orthorhombic CoPd (Cmcm) by DFT (r2SCAN) → E_f 0.03 eV/atom
Cu8MnAl15O32 (C2/m) by r2SCAN+U → elastic shear modulus 91 GPa, Young's modulus (Y) 238 GPa
trigonal CoAs2O6 (P-31m) by r2SCAN+U+rVV10 → density 5.72 g/cc, energy relative to competing phases -82 meV atom⁻¹
cubic WMo3 (Fm-3m) by DFT (LDA) → total magnetic moment per atom 0.00 μ_B/atom
rhombohedral Bi4Te3S3 (R3m), iodine dopant on a tellurium site (I_Te) by a hydrogen-like model (on r2SCAN+rVV10's band mass) (remark: a hydrogen-like estimate) → donor ionization energy 0.00 eV, depth of the defect's deepest level from the nearer band edge 0.00 eV
monoclinic Hf5ZrN5 (101) surface (C2/m) by DFT (r2SCAN) → vacuum work function 2.60 eV
CsCl-type TiOs (221) surface by DFT (r2SCAN) → vacuum work function 4.11 eV
Rh4Zn3Sb (I4/mmm) by DFT (r2SCAN) → volume per atom 14.1 A^3/atom
cubic Ce4Rh12Si (Im-3m) by DFT (r2SCAN) → E_f -0.75 eV/atom
tetragonal Hf5Rh3 (110) surface (P4/mmm) by the study of adsorption in HSE06+D4 (starting from r2SCAN's structures) → ΔE_ads of H (HSE06-D4) -1.07 eV
Cd2TeSe (I-42d), (102) surface by DFT (r2SCAN) → surface energy 0.31 J m-2
SrCaF4 (P4/mmm) by r2SCAN+rVV10 → E_f -4.28 eV/atom
T2-MgAl2C2 by DFT (r2SCAN) → density 2.98 g/cc, energy relative to competing phases -35 meV atom⁻¹, E_coh per atom 5.01 eV/atom
cubic Ca2GeO4 (100) surface (Fd-3m) by r2SCAN+rVV10 → electron affinity (semilocal DFT) 3.72 eV, semilocal IP 6.67 eV
La6GaSi2 (Immm) by r2SCAN+rVV10 → E_f -0.55 eV/atom
KSbO3-type Bi3Ru3O11 by DFT (r2SCAN) → E_f -1.24 eV/atom
rhombohedral CN (R-3m) by DFT (r2SCAN) → E_f 0.30 eV/atom
tetragonal Cu2BeSiTe4 (I-4) by hybrid DFT (HSE06) → calculated VBM–CBM gap 1.34 eV
orthorhombic LaMn2PN (132) surface (Cmcm) by DFT (r2SCAN) → surface energy 1.40 J m-2
Rh2WO6 (P42/mnm), interstitial N by DFT (r2SCAN) → binding energy of a single interstitial N atom -3.66 eV, relaxation volume of one N interstitial 9.7 Å^3, Δμ_tot of the cell upon incorporation of a single N atom 1 Bohr magnetons
Ag2ZnIn2S5 (Cm) by DFT (r2SCAN) → Eb (hydrogenic donor) 22.2 meV, effective donor Bohr radius aD 33.3 Å, effective static dielectric constant seen by a point charge 9.7
cubic Ni5S8 (F-43m) by DFT-PBEsol → density 4.56 g/cc, energy relative to competing phases 38 meV atom⁻¹, electronic density of states at the Fermi level N(EF) 0.46 per eV per atom
Ti12Sn3O30(NO2) (C2) by r2SCANh → E_f -2.79 eV/atom
tetragonal HoCoGa3Ge (I4mm) by DFT-PBEsol → elastic shear modulus 56 GPa, Young's modulus (Y) 141 GPa
monoclinic La2IrO6 (P2_1/c) by r2SCAN (on a learned potential's structures, which DFT didn't relax again where its forces were small, with any size correction from that potential's own relaxations) → interstitial Cu migration barrier along the lowest-energy path 1.884 eV
tetragonal Mg3Hg2Te5 (I-4m2) by hybrid DFT (HSE06) → calculated direct band gap 1.45 eV
γ-Ni by DFT-PBEsol → average surface energy γ_avg of the Wulff particle 2.468 J m-2, flatness of the crystal's equilibrium form 1, equilibrium crystal shape (ECS) elongation 1, sphericity of the Wulff shape 0.94, formation energy of a 5-nanometer particle 0.205 eV/atom [lab value: mean surface energy 1.94 J/m² (at melting point, in vacuum, zero creep)]
tetragonal Cd2SnSiP4 (I-4) by hybrid DFT (HSE06) → total magnetic moment per atom 0.00 μ_B/atom
monoclinic Nb7VSi8O32 (Cm) by DFT (r2SCAN) → volume per atom 10.5 A^3/atom
hexagonal FeInO3 (P63/mmc) by r2SCAN+U → elastic shear modulus 75 GPa, Young's modulus (Y) 198 GPa
trigonal SrTiTeO6 (P-31c) by DFT (r2SCAN) → E_f -2.46 eV/atom
monoclinic Ca3SnV4(PO4)8 (Cm) by r2SCAN+U → calculated VBM–CBM gap 1.13 eV